[r2SCAN+rVV10] otherwise clean adatom-terminated Si(111)(2×2), reaction H* + H* → H2(g) (recombinative desorption) at an adatom and the nearest rest atom (Si-H and Si-H), 1.54 nm² cell: ZPVE correction to the activation barrier = -0.13 eV, zero-point vibrational contribution to the energy of reaction to the separated products = -0.17 eV